At the EAM (force field) level, Pt8Cu (space group I4/mmm) shows a bulk modulus K of 280 GPa.

According to DFT (PBEsol), Ca2 Cd1 Se4 Te2 Zn3 (space group P1) has a volume per atom of 26 A^3/atom.

According to DFT (PBEsol), Cu1 Lu1 O1 Te1 (space group P4/nmm) has a bulk modulus K of 87 GPa.

At the r2SCAN meta-GGA level, Ga4 S7 Sr1 (space group C2/c) shows a calculated E<sub>g</sub> of 2.3 eV.

At the r2SCAN meta-GGA level, Cu2 Mn1 S3 Si1 Te1 (space group Cm) (remark: not the ground state) shows a mass per unit volume of 4.442 g/cm^3, an average nearest-neighbour interatomic distance of 2.271 angstrom, a cell length a of 7.839 angstrom, a cell length b of 7.789 angstrom, a lattice parameter c of 6.516 angstrom and a lattice parameter β (conventional cell) of 125.4 °.

According to r2SCAN meta-GGA, Cu2ZnSnS3Se (space group P1) (+2% uniaxial strain along [010], other dimensions held) (remark: without LO-TO splitting) has a top zone-centre optical mode of 323 1/cm.

According to HSE06+BSE, SrAl2O4 (space group C2) (+1.5% biaxial strain in the (010) plane, other dimensions held) has a refractive index at 589 nm including excitonic effects of 1.755. As measured, unstrained SrAl2O4 (P21) has a refractive index of 1.663 (at 589 nm, greatest principal value).

At the r2SCAN meta-GGA level, Cu2 In1 Rh1 (space group I-4m2) shows a volume per atom of 14 A^3/atom.

According to DFT (PBEsol), Ag1 S6 Sb3 (space group C2/m) has a lowest ω<sub>opt</sub>(Γ) (< 0 if imaginary) of 37.48 1/cm.

According to DFT (PBEsol), Ni1 Rh1 Sc1 Si2 (space group I-4m2) has a density of states within about 0.2 eV of the Fermi energy of 0.599 states/eV per atom, a shear modulus (VRH average) of 73.48 GPa, a Young's modulus (Voigt–Reuss–Hill average) of 192.2 GPa, an elastic modulus C<sub>11</sub> of 230.6 GPa, an elastic modulus C<sub>12</sub> of 115.1 GPa and an elastic modulus C<sub>13</sub> of 133.3 GPa.

At the TPSS level, Ga1 Hf2 Sb3 (space group P-4m2) shows a density of states within about 0.2 eV of the Fermi energy of 0.378 states/eV per atom.

At the DFT (PBEsol) level, Al2 Ga1 In2 N5 (space group Imm2) shows an electron effective mass m* of 0.15 m_0.

According to DFT (PBEsol), Al2 Cu1 V1 (space group P4/mmm) has a ρ × λ (directional average) of 15.75 10⁻¹⁶ Ω m², a bulk resistivity × MFP, basal plane of 17.40 10⁻¹⁶ Ω m², a ρ<sub>0λ</sub> along c of 13.25 10⁻¹⁶ Ω m², a VRH Poisson's ratio of 0.241, a polycrystalline longitudinal sound velocity of 7.101 km s⁻¹ and a polycrystalline transverse sound velocity of 4.146 km s⁻¹.

According to MACE-MPA-0 (machine-learned potential), Pt1 Ta1 (space group P4/mmm) has an E<sub>form</sub> of -0.7 eV/atom.

At the DFT (PBEsol) level, Pb2LaTaO6 (space group R-3) shows an E<sub>form</sub> of -2.4 eV/atom.

According to HSE06 hybrid DFT, F6 Ni1 Sr1 (space group R-3m) ((11-20) biaxial strain, ε = -1.5%) has a calculated E<sub>g</sub> of 3.8 eV.

According to mBEEF, Co2 Cr1 Ni2 (space group C2/m) (remark: doubtful: it includes the strain energy of another functional's geometry) has an E<sub>form</sub> of 0.1 eV/atom.

According to r2SCAN meta-GGA, Ge1 O4 Si1 (space group P1) ((100) biaxial strain, ε = +0.5%) has a largest Ge–ligand distance in the first coordination shell of 1.745 angstrom and an ε<sub>zz</sub> (z normal to the (100) plane) of -0.100 %.

According to SCAN, Bi2 Hf1 Mg1 O6 (space group R3) (remark: doubtful) has a hole eff. mass (directional harmonic avg.) of 1.985 m_0.

At the RS-DDH level, Ba1 Nb1 O6 Sc1 Sr1 (space group Cm) ((001) biaxial strain, ε = +1%) shows a calculated E<sub>g</sub> of 4.8 eV.

At the MACE-MPA-0 (machine-learned potential) level, VTi2SiC4 (space group P3m1) shows a lowest ω<sub>opt</sub>(Γ) (< 0 if imaginary) of 83.66 1/cm.

At the N12-SX level, Pt2 Rh1 Sc1 (space group P4/mmm) shows a density of states within about 0.2 eV of the Fermi energy of 0.441 states/eV per atom and an average Fermi velocity of 6.738 10⁵ m/s.

According to PET-OMat-S (machine-learned potential), Hg1 Mg1 Te2 (space group Pmn2<sub>1</sub>) has a bulk modulus K of 33 GPa.

At the DFT-LDA level, CaZnSe2 (space group R-3m) shows a calculated E<sub>g</sub> of 1.5 eV.

According to HSE06 hybrid DFT, Pb5 Se4 Te1 (space group C2/m) has a lowest ω<sub>opt</sub>(Γ) (< 0 if imaginary) of 16.72 1/cm.

According to r2SCAN meta-GGA, Hg1 Mg1 S2 (space group P-4m2) (-1% uniaxial deformation along [100]) has a volume per atom of 24 A^3/atom.

At the MACE-MPA-0 (machine-learned potential) level, ScAuGe (space group F-43m) shows an E<sub>form</sub> of -0.7 eV/atom.

According to HSE06 hybrid DFT, W3TiN4 (space group P3m1) has a calculated E<sub>g</sub> of 0.0 eV.

At the DFT (PBEsol) level, Co1 Mn1 (space group Pmma) (at a pressure of 8 GPa) shows a lowest ω<sub>opt</sub>(Γ) (< 0 if imaginary) of 165.5 1/cm.

At the DFT-LDA level, LaGe2NbO8 (space group I-4m2) shows an E<sub>form</sub> of -2.5 eV/atom.

According to DFT (PBEsol), Cu5ZnSe (space group P4/mmm) has a bulk modulus K of 123 GPa.

At the PBEsol0 level, Cu1 Hg1 Na1 S1 Se3 Si1 (space group P1) shows a calculated minimum vertical band gap of 2.175 eV.